Simulation summary

When AlGa$_{2}$Y$_{6}$ in P-62m, hexagonal is calculated with HISS, the D(E) averaged from about 0.4 eV below to about 0.4 eV above E$_{F}$ is 0.898 states/eV per atom.

We ran r2SCAN+rVV10 on Fe replacing Al (site 4 of 4) in Al$_{9}$NbTa$_{2}$ in I4/mmm, tetragonal (1 of 36 replaced) and found that its D(E) averaged from about 0.4 eV below to about 0.4 eV above E$_{F}$ is 0.210 states/eV per atom, its near-E$_{F}$ spin polarization is -12.81 %, its net μ$_{spin}$ per cell is 4.097 Bohr magnetons and its maximum atom-resolved spin moment is 3.186 Bohr magnetons.

When Sr substituting for Y (next to 1 Ni and 6 Pt) in Y3Pt2Ni in P21/m (1 in 12) is calculated with DFT-HSE06, the D(E) averaged from about 0.4 eV below to about 0.4 eV above E$_{F}$ is 0.505 states/eV per atom.

When Mn replacing Ir in A15 IrNb$_{3}$ (1 of 8 replaced) is calculated with HSE12s, the D(E) averaged from about 0.4 eV below to about 0.4 eV above E$_{F}$ is 0.439 states/eV per atom.

When a neutral B interstitial in Hf5Sn3 in P63/mcm (32-atom cell) is calculated with DFT-r2SCAN, the D(E) averaged from about 0.4 eV below to about 0.4 eV above E$_{F}$ is 0.525 states/eV per atom.

When a neutral Pd vacancy (site 1 of 2) in Ba$_{8}$Pd$_{3}$Pt$_{2}$ in C2/m, monoclinic (26-atom supercell) is calculated with DFT-r2SCAN, the D(E) averaged from about 0.4 eV below to about 0.4 eV above E$_{F}$ is 0.575 states/eV per atom.

We ran DFT-PBEsol on Li replacing Fe (next to 8 Fe) in Fe$_{11}$Si$_{5}$ in Pm-3m, cubic (1 of 22 replaced) and found that its D(E) averaged from about 0.4 eV below to about 0.4 eV above E$_{F}$ is 0.745 states/eV per atom, its near-E$_{F}$ spin polarization is 33.06 %, its net μ$_{spin}$ per cell is 17.18 Bohr magnetons and its maximum atom-resolved spin moment is 2.463 Bohr magnetons.

We ran DFT-r2SCAN on W replacing Ta (7-fold site) in B$_{4}$Ta$_{3}$ in Immm, orthorhombic (1 of 15 replaced) and found that its D(E) averaged from about 0.4 eV below to about 0.4 eV above E$_{F}$ is 0.272 states/eV per atom.

We ran DFT-PBEsol on C$_{2}$NSe$_{3}$Zr$_{6}$ in C2/m, monoclinic and found that its D(E) averaged from about 0.4 eV below to about 0.4 eV above E$_{F}$ is 0.400 states/eV per atom.

When BaSc2S3 in P-3m1 is calculated with DFT-PBEsol, the D(E) averaged from about 0.4 eV below to about 0.4 eV above E$_{F}$ is 0.434 states/eV per atom.

We ran DFT-r2SCAN on Au$_{2}$BaSn in P6$_{3}$/mmc, hexagonal and found that its D(E) averaged from about 0.4 eV below to about 0.4 eV above E$_{F}$ is 0.455 states/eV per atom.

We ran DFT-PBEsol on Fe replacing Au in AlAu in Pnma, orthorhombic (dopant: Fe, 25%) and found that its D(E) averaged from about 0.4 eV below to about 0.4 eV above E$_{F}$ is 0.415 states/eV per atom, its near-E$_{F}$ spin polarization is -37.43 %, its net μ$_{spin}$ per cell is 1.358 Bohr magnetons and its maximum atom-resolved spin moment is 1.546 Bohr magnetons.

We ran HISS on Hf$_{3}$N$_{4}$Ta in Pmm2, orthorhombic and found that its D(E) averaged from about 0.4 eV below to about 0.4 eV above E$_{F}$ is 0.261 states/eV per atom.

When As replacing Sn in Ag$_{2}$Sn in C2/m, monoclinic (1 of 12 replaced) is calculated with HSEsol, the D(E) averaged from about 0.4 eV below to about 0.4 eV above E$_{F}$ is 0.278 states/eV per atom.

We ran DFT-HSE06 on H replacing N in MoN in P3m1, trigonal (1 of 18 replaced) and found that its D(E) averaged from about 0.4 eV below to about 0.4 eV above E$_{F}$ is 0.398 states/eV per atom.

We ran LAK on MoTaW$_{2}$ in Pmmm, orthorhombic and found that its D(E) averaged from about 0.4 eV below to about 0.4 eV above E$_{F}$ is 0.423 states/eV per atom.

When HfPt$_{6}$Y in P4/mmm, tetragonal is calculated with AM05, the D(E) averaged from about 0.4 eV below to about 0.4 eV above E$_{F}$ is 0.512 states/eV per atom.

When IrNpSn in P-62m, hexagonal is calculated with TM, the D(E) averaged from about 0.4 eV below to about 0.4 eV above E$_{F}$ is 1.113 states/eV per atom, the near-E$_{F}$ spin polarization is 70.43 % and the maximum atom-resolved spin moment is 3.328 Bohr magnetons.

When Au$_{5}$In$_{6}$Sb$_{4}$ in P1, triclinic is calculated with DFT-HSE06, the D(E) averaged from about 0.4 eV below to about 0.4 eV above E$_{F}$ is 0.321 states/eV per atom.

We ran LDA (VWN) on ordered NpAs$_{0.75}$P$_{0.25}$ in Im-3m, cubic and found that its D(E) averaged from about 0.4 eV below to about 0.4 eV above E$_{F}$ is 2.582 states/eV per atom, its near-E$_{F}$ spin polarization is 86.80 % and its maximum atom-resolved spin moment is 3.492 Bohr magnetons.

When a neutral C vacancy (next to 3 Hf and 3 Ti) in C$_{4}$Hf$_{2}$TiW in R3m, rhombohedral (32-atom supercell) is calculated with DFT-r2SCAN, the D(E) averaged from about 0.4 eV below to about 0.4 eV above E$_{F}$ is 0.254 states/eV per atom.

When a neutral Ti antisite on the Sn site in CuSnTi$_{2}$ in P4/mmm, tetragonal (32-atom supercell) is calculated with DFT-r2SCAN, the D(E) averaged from about 0.4 eV below to about 0.4 eV above E$_{F}$ is 1.019 states/eV per atom.

We ran DFT-r2SCAN on Ca2IrCuN in P4/mmm and found that its D(E) averaged from about 0.4 eV below to about 0.4 eV above E$_{F}$ is 0.350 states/eV per atom.

We ran SCAN on a neutral Ir vacancy (13-fold site) in TaIr3Al2 in P4/mmm (24-atom cell) and found that its D(E) averaged from about 0.4 eV below to about 0.4 eV above E$_{F}$ is 0.321 states/eV per atom.

We ran DFT-r2SCAN on Pt replacing Au in Au$_{2}$CuPd$_{5}$ in I4/mmm, tetragonal (dopant: Pt, 12.5%) and found that its D(E) averaged from about 0.4 eV below to about 0.4 eV above E$_{F}$ is 1.044 states/eV per atom.

We ran DFT-HSE06 on Al$_{6}$CoSi$_{2}$ in P31m, trigonal and found that its D(E) averaged from about 0.4 eV below to about 0.4 eV above E$_{F}$ is 0.194 states/eV per atom.

When Hf replacing Ti (site 1 of 2) in Al$_{3}$Ti in I4/mmm, tetragonal (dopant: Hf, 25%) is calculated with revTPSS, the D(E) averaged from about 0.4 eV below to about 0.4 eV above E$_{F}$ is 0.365 states/eV per atom.

We ran DFT-PBEsol on Pb replacing Sc in AlB2-type B$_{2}$Sc (dopant: Pb, 12.5%) and found that its D(E) averaged from about 0.4 eV below to about 0.4 eV above E$_{F}$ is 0.312 states/eV per atom.

When Ir replacing Al (11-fold site) in Al$_{3}$Cu$_{2}$ in P-3m1, trigonal (1 of 18 replaced) is calculated with DFT (LDA), the D(E) averaged from about 0.4 eV below to about 0.4 eV above E$_{F}$ is 0.235 states/eV per atom.

We ran DFT-r2SCAN on a neutral Ru vacancy (14-fold site) in Ru$_{5}$Si$_{3}$ in P6$_{3}$/mcm, hexagonal (32-atom supercell) and found that its D(E) averaged from about 0.4 eV below to about 0.4 eV above E$_{F}$ is 0.633 states/eV per atom.

When GaNiZn in P4$_{2}$/mmc, tetragonal is calculated with DFT-HSE06, the D(E) averaged from about 0.4 eV below to about 0.4 eV above E$_{F}$ is 0.271 states/eV per atom.

We ran BEEF-vdW on a neutral Al vacancy (4-fold site) in Al$_{5}$S$_{8}$Zn in I-4m2, tetragonal (28-atom supercell) and found that its D(E) averaged from about 0.4 eV below to about 0.4 eV above E$_{F}$ is 0.234 states/eV per atom.